First-principles data

crystal, space group, case, theory, remark, result
tetragonal intermetallic La₂IrRh₃Ga₄, "P4̄m2, tetragonal", -, r²SCAN, -, N(E) within ~0.4 eV of E_F 0.476 states/eV per atom
tetragonal Pt₂NiPdGe₂ (platinum nickel palladium germanide), "P4̄m2, tetragonal", -, MGGAC, -, N(E) within ~0.4 eV of E_F 0.220 states/eV per atom
cubic YB₆ (yttrium boride), "Pm3̄m, cubic", -, N12, -, N(E) within ~0.4 eV of E_F 0.123 states/eV per atom
Cr3Si-type Ti₃Pt, -, "In-on-Ti substitution (In_Ti), site fraction 1/24", GGA-PBEsol, -, N(E) within ~0.4 eV of E_F 1.144 states/eV per atom
rhombohedral intermetallic PtPd₃In₄, "R3̄m, rhombohedral", "neutral interstitial H (Hᵢ), 32-site supercell", HSE, -, N(E) within ~0.4 eV of E_F 0.268 states/eV per atom
tetragonal intermetallic BaCaMgAu₂, "I4̄m2, tetragonal", -, GGA-PBEsol, -, N(E) within ~0.4 eV of E_F 0.623 states/eV per atom
orthorhombic Ti₂Mo₃Si₃ (titanium molybdenum silicide), "Ibam, orthorhombic", -, r2SCAN+D3(BJ), -, N(E) within ~0.4 eV of E_F 0.577 states/eV per atom
HfZrGa2, C2, -, MS0, -, N(E) within ~0.4 eV of E_F 0.573 states/eV per atom
tetragonal intermetallic La₂Rh₄ZnGa₃, "P4̄m2, tetragonal", "Al-on-Zn substitution (Al_Zn), site fraction 1/4", HSE, -, N(E) within ~0.4 eV of E_F 0.394 states/eV per atom
rhombohedral intermetallic Au₂AgSn₄, "R3̄m, rhombohedral", "Ga-on-Sn substitution (Ga_Sn) (4-fold site), dopant: Ga, 25%", r²SCAN, -, N(E) within ~0.4 eV of E_F 0.341 states/eV per atom
trigonal Y₃Ag₃Si₂Ge, "P31m, trigonal", -, SCAN+rVV10, -, N(E) within ~0.4 eV of E_F 0.162 states/eV per atom
Mg2ScPd, Cmcm, "Zn substituting for Mg, 1 in 12", TM, -, N(E) within ~0.4 eV of E_F 0.623 states/eV per atom
tetragonal intermetallic La₉ScSn₂, "P4/mmm, tetragonal", "Al-on-Sn substitution (Al_Sn), site fraction 1/4", HISS, -, N(E) within ~0.4 eV of E_F 1.046 states/eV per atom
tetragonal intermetallic TaIrCoAl, "P4mm, tetragonal", "neutral Co-on-Ta antisite defect (Co_Ta), 32-site supercell", r²SCAN, -, N(E) within ~0.4 eV of E_F 0.571 states/eV per atom
monoclinic Ba₂LaHfO₆ (barium lanthanum hafnium oxide), "C2/m, monoclinic", "neutral Hf self-interstitial (Hfᵢ), 30-site supercell", GGA-PBEsol, "doubtful: the average over energy may be far from the value at the Fermi level itself, and can even change the other way", N(E) within ~0.4 eV of E_F 0.092 states/eV per atom
beta-ZrSi, "Cmcm, orthorhombic", "In-on-Zr substitution (In_Zr), site fraction 1/12", DFT-LDA, -, N(E) within ~0.4 eV of E_F 0.422 states/eV per atom
hexagonal WC, "P6̄m2, hexagonal", "Se-on-C substitution (Se_C), site fraction 1/18", HSE, -, N(E) within ~0.4 eV of E_F 0.090 states/eV per atom
monoclinic Nb₃WSe₈ (niobium tungsten selenide), "Cm, monoclinic", -, rVV10, -, N(E) within ~0.4 eV of E_F 0.602 states/eV per atom
L12 Pt3Ag, Pm-3m, "Pb substituting for Ag, 1 in 8", MS2, -, N(E) within ~0.4 eV of E_F 0.854 states/eV per atom
triclinic Y₆As₂PS₃, "P1̄, triclinic", "neutral Y monovacancy (V_Y) (next to 3 As and 3 S), 36-site supercell", r²SCAN, -, N(E) within ~0.4 eV of E_F 0.257 states/eV per atom
monoclinic intermetallic Hf₂WAl₂Ga, "C2/m, monoclinic", -, r2SCAN+SOC, -, N(E) within ~0.4 eV of E_F 0.535 states/eV per atom; enthalpy of mixing ΔH_mix from the R3̄m end members Hf₂WAl₃ and Hf₂WGa₃ -10.19 meV atom⁻¹
tetragonal BaPd₄SnP₂ (barium palladium tin phosphide), "P4/mmm, tetragonal", -, GGA-PBEsol, -, N(E) within ~0.4 eV of E_F 0.571 states/eV per atom
monoclinic intermetallic Fe₂Co₃Ni₄, "C2/m, monoclinic", -, HISS, -, N(E) within ~0.4 eV of E_F 0.244 states/eV per atom; spin polarization ratio near the Fermi energy -26.80 %; largest local spin magnetic moment μ_spin 3.351 Bohr magnetons
cubic intermetallic RhInBi, "F4̄3m, cubic", "Ir-on-Rh substitution (Ir_Rh), site fraction 1/8", MS-PBEl, -, N(E) within ~0.4 eV of E_F 0.440 states/eV per atom
monoclinic TaMo₃Ge₇Si, "Pm, monoclinic", "neutral Ge monovacancy (V_Ge) (next to 5 Ge and 5 Mo), 24-site supercell", GGA-PBEsol, -, N(E) within ~0.4 eV of E_F 0.497 states/eV per atom
rock-salt ZrN, -, "Li-on-Zr substitution (Li_Zr), dopant: Li, 12.5%", MS2, -, N(E) within ~0.4 eV of E_F 0.253 states/eV per atom
trigonal BaSbAs, "P3m1, trigonal", "Al-on-As substitution (Al_As), site fraction 1/9", r2SCAN+rVV10, "doubtful: the cells may differ in a second way, such as a distortion that only some of them made, so their differences needn't come from the stated change", N(E) within ~0.4 eV of E_F 0.396 states/eV per atom
tetragonal intermetallic Nb₃Mo₂Co, "P4/mmm, tetragonal", -, r2SCAN+rVV10, -, N(E) within ~0.4 eV of E_F 0.846 states/eV per atom
La6InAu11Ag3Ga9, C222, -, r²SCAN, -, N(E) within ~0.4 eV of E_F 0.519 states/eV per atom
Ni3Si, Pm-3m, "Ir substituting for Ni, 1 in 24", optB86b-vdW, -, N(E) within ~0.4 eV of E_F 0.687 states/eV per atom
rhombohedral YB (yttrium boride), "R3̄m, rhombohedral", -, AM05, -, N(E) within ~0.4 eV of E_F 0.735 states/eV per atom
orthorhombic Sc₂IrPd₃Si₄ (scandium iridium palladium silicide), "C222, orthorhombic", "In-on-Pd substitution (In_Pd) (4-fold site), site fraction 1/9", MS-B86bl, -, N(E) within ~0.4 eV of E_F 0.421 states/eV per atom